First-principles data

Formula  Symmetry  Case  Functional  Remark  Result
CdCoO2  P-4m2  +1% uniaxial strain along [110]  DFT-PBEsol  -  cell volume per atom 13.4 A^3/atom
monoclinic ordered Sn0.5Ge0.5Se  P21/m  -  PBE+SOC  doubtful  me* 0.21 m₀
tetragonal ordered In0.8Al0.2P0.2Sb0.8  P4mm  at a pressure of 8 GPa  DFT-PBEsol  -  cell volume per atom 21.5 A^3/atom
cubic SnAu3  Fm-3m  -  DFT-PBEsol  -  density of states within about 0.2 eV of the Fermi energy 0.214 states/eV per atom; average Fermi velocity 10.67 10⁵ m/s; elastic stiffness coefficient c11 115.9 GPa; elastic stiffness coefficient c12 128.1 GPa; elastic stiffness coefficient c44 23.78 GPa
rhombohedral ScAgF4  R-3m  -  rSCAN  -  calculated band-gap energy 2.87 eV
BaCuSeF  P4/nmm  -  WC  -  hole effective mass (harmonic mean over directions) 0.690 m₀
Ca3CTe  Pm-3m  -  DFT (LDA)  -  enthalpy of formation -0.70 eV per atom
trigonal AlGa2NAs2  P3m1  (0001)-plane biaxial strain: +1.5%  TPSS  -  density of states within about 0.2 eV of the Fermi energy 0.096 states/eV per atom